{"compound": "Ba3AgIn2", "space_group": "Cmmm, orthorhombic", "method": "r2SCAN", "absorption cross section per unit volume of a small sphere in water from 400 to 700 nm [μm²/μm³]": 27, "absorption cross section per unit volume of a small sphere in water from 700 to 1350 nm [μm²/μm³]": 6.9}
{"compound": "La4Ir3Ga16", "space_group": "P4/mmm", "method": "r2SCAN", "calculated Eg^SOC [eV]": 0.00}
{"compound": "Y2Pt3Si5", "space_group": "Ibam, orthorhombic", "method": "r2SCAN", "unscreened plasma frequency [eV]": 2.88, "rms band velocity at the Fermi level [×10⁵ m/s]": 4.75, "λ × ρ0 [×10⁻¹⁶ Ω m²]": 30.5, "smallest intraband plasma frequency [eV]": 2.08, "maximum plasma frequency [eV]": 3.22, "resistivity × MFP along the best axis [×10⁻¹⁶ Ω m²]": 24.6}
{"compound": "RbAgSe", "space_group": "P-6m2", "method": "r2SCAN+rVV10 shifted to the HSE06 gap", "calculated absorption onset energy minus bandgap [eV]": 0.14, "direct-transition absorption onset at α = 10 × 10⁴ cm⁻¹ [eV]": 2.12, "coefficient of direct absorption for 589 nm light [per μm]": 9.9, "ideal solar cell efficiency for a 0.5 μm thick absorber with direct absorption only [%]": 27.8}
{"compound": "K3Ac(BO3)2", "space_group": "P-3m1, trigonal", "method": "r2SCAN", "calculated direct gap Eg^dir [eV]": 3.33, "calculated Eg^SOC [eV]": 3.34}
{"compound": "Pt5SnGe", "space_group": "P4/mmm, tetragonal", "method": "r2SCAN", "NN Pt–Ge separation [angstrom]": 2.52, "NN Pt–Sn separation [angstrom]": 2.84}
{"compound": "Cs2LiVS4", "space_group": "Fddd, orthorhombic", "method": "r2SCAN+SOC", "magnitude of the valence-band spin splitting [meV]": 0.00, "valence-band linear Rashba/Dresselhaus spin-splitting coefficient [eV Å]": 0.00, "spin-orbit-induced spin splitting in the conduction band [meV]": 0.00, "conduction band spin splitting parameter αc [eV Å]": 0.00}
{"compound": "Fr(NH3)NH2", "space_group": "Pnma", "method": "r2SCAN", "NN N–H separation [angstrom]": 1.02, "NN Fr–N separation [angstrom]": 3.12}
{"compound": "AgTa2S4", "space_group": "P3m1", "method": "r2SCAN+rVV10", "wavelength at the reflectance minimum [nm]": 610, "minimum reflectance of the dip [%]": 26}
{"compound": "TaW5", "space_group": "C2/m, monoclinic", "method": "r2SCAN", "elastic shear modulus [GPa]": 143, "elastic modulus (E) [GPa]": 370, "Poisson's ratio": 0.29, "ρ [g/cm³]": 18.8, "bulk modulus of elasticity [GPa]": 300, "universal elastic anisotropy (AU)": 0.04}
{"compound": "La4SbNSe2", "space_group": "Cmcm, orthorhombic", "method": "r2SCAN+rVV10", "mean atomic volume [Å^3/atom]": 28.7}
{"compound": "Ce2ONS", "space_group": "P3m1, trigonal", "method": "r2SCAN", "magnetic moment [μB per atom]": 0.20}
{"compound": "CaGe3S4", "space_group": "Cmcm, orthorhombic", "method": "r2SCAN", "energy separation between the two highest valence bands [eV]": 0.38}
{"compound": "PtRuO4", "space_group": "I4_1md, tetragonal", "method": "HSE06", "calculated bandgap [eV]": 1.48}
{"compound": "Li2NiCl5", "space_group": "Cmcm", "method": "r2SCAN+U+rVV10", "Bader partial charge averaged over Li sites [e]": 0.91, "Bader partial charge averaged over Ni sites [e]": 1.16, "Bader partial charge averaged over Cl sites [e]": -0.60}
{"compound": "Cs2NbSCl5", "space_group": "I4mm", "method": "r2SCAN+rVV10", "first-order pressure coefficient of the electronic gap [meV/GPa]": -60.8, "calculated ∂Eg/∂(ln V) [eV]": 0.97, "calculated change in the smallest direct energy gap per unit volumetric strain [eV]": 0.93, "bulk modulus of elasticity [GPa]": 16.0}